hydroxyl-covered m-ZrO2(-111) with terminal OH at 2.3/nm², bridging OH at 2.3/nm² and H2O at 2.3/nm², adsorbed product of the step O-H* + InMe3 → O-InMe2* + CH4, at a coverage of 0.75/nm² by r²SCAN on r²SCAN+rVV10 geometries (remark: the product may have lower forms) -> shift of the vacuum level by the adsorbate (relative to the adsorbate-free surface) -0.11 eV
clean (0001) surface of β-Si3N4, reacted SiMe4 (split into C4H9Si (on Si) and 3 × H (on N)), at a coverage of 0.67/nm² by r²SCAN on r²SCAN+rVV10 geometries (remark: the surface is metastable, as it has a lower form; other products may be lower) -> shift of the vacuum level by the adsorbate (relative to the adsorbate-free surface) -0.84 eV
(101) face of alpha-cristobalite SiO2 carrying 4.9 hydroxyls per square nanometre as single silanols, intact adsorbed AlI3, at a coverage of 0.61/nm² by r²SCAN on r²SCAN+rVV10 geometries -> shift of the vacuum level by the adsorbate (relative to the adsorbate-free surface) 0.26 eV
clean p(2×2)-reconstructed Si0.5Ge0.5(100) surface with asymmetric dimers, reacted ClF3 (split into Cl (on Ge) and 3 × F (on Si)), at a coverage of 0.82/nm² by r²SCAN on r²SCAN+rVV10 geometries (remark: one random arrangement of the alloy; other products may be lower) -> shift of the vacuum level by the adsorbate (relative to the adsorbate-free surface) 0.76 eV
Ge(100)-2×1 surface saturated with H–Ge–Ge–OH dimers, all oriented the same way within a row, reacted Cl2 (split into Cl (on Ge) and Cl (with no bond to the surface)), at a coverage of 0.78/nm² by r²SCAN on r²SCAN+rVV10 geometries (remark: other products may be lower) -> shift of the vacuum level by the adsorbate (relative to the adsorbate-free surface) 0.46 eV
fluorinated monoclinic HfO2(001), with 7.6 bridging F per nm², intact adsorbed GeH4, coverage 0.95 per nm² by r²SCAN on r²SCAN+rVV10 geometries (remark: one of several forms of this termination; the surface is metastable, as it has a lower form) -> shift of the vacuum level by the adsorbate (relative to the adsorbate-free surface) -0.46 eV
hydroxylated α-Al2O3(0001), with 15.3 bridging OH per nm², adsorbed product of the step O-H* + Al(OiPr)3 → O-Al(OiPr)2* + iPrOH, coverage 0.73 per nm² by r²SCAN on r²SCAN+rVV10 geometries (remark: the product may have lower forms) -> shift of the vacuum level by the adsorbate (relative to the adsorbate-free surface) 0.44 eV
AlN(10-10), with one OH on each top Al and one H on each top N, intact adsorbed WF6, coverage 1.08 per nm² by r²SCAN on r²SCAN+rVV10 geometries (remark: the surface is metastable, as it has a lower form; partly dissociated, with a bond stretched by over 18%; at best metastable, as a reacted form is lower; a bond of the surface opens) -> shift of the vacuum level by the adsorbate (relative to the adsorbate-free surface) 0.79 eV
amorphous Si2N2O with 1.7 NH2, 3.4 OH and 3.4 NH per nm², reacted RuO4 (turned into H2NO4Ru (with NH2 from the slab, on Si)), coverage 0.85 per nm² by r²SCAN on r²SCAN+rVV10 geometries (remark: one small patch, and a learned potential made the glass; the surface is metastable, as it has a lower form; other products may be lower) -> shift of the vacuum level by the adsorbate (relative to the adsorbate-free surface) 0.52 eV
pristine hexagonal La2O3(0001), reacted SiHCl3 (split into Cl2HSi (on La and O) and Cl (on La)), at a coverage of 0.83/nm² by r²SCAN on r²SCAN+rVV10 geometries (remark: other products may be lower) -> shift of the vacuum level by the adsorbate (relative to the adsorbate-free surface) 0.60 eV
fluorine-passivated Si(111) surface with one F per outermost Si atom, reacted ZrCl4 (split into Cl3FZr (with F from the slab, on F) and Cl (on Si)), at a coverage of 0.87/nm² by r²SCAN on r²SCAN+rVV10 geometries (remark: an idealized termination; other products may be lower) -> shift of the vacuum level by the adsorbate (relative to the adsorbate-free surface) -0.08 eV
clean (010) surface of β-Ga2O3, reacted HfCl4 (split into Cl3Hf (on Ga and O) and Cl (on Ga)), at a coverage of 0.73/nm² by r²SCAN on r²SCAN+rVV10 geometries (remark: the surface is metastable, as it has a lower form; other products may be lower) -> shift of the vacuum level by the adsorbate (relative to the adsorbate-free surface) 0.59 eV